We ran PBEsol on HSE06 geometries on Mg on In's site next to Zn on In's site in bixbyite In2O3 in Ia-3 (charge -1, spin 1/2, on the In site with 6 O at a mean 2.18 Å and the In site with 6 O at a mean 2.19 Å, about C1 symmetry, nucleus: In with 6 O at 2.14 to 2.26 Å, 2.26 Å from the atom with the most spin) (remark: this charge is never the stable one) and found that its quadrupolar coupling constant CQ of ¹¹⁵In is 139 MHz and its spin density integrated over the atom's Voronoi cell is -0.005 electrons.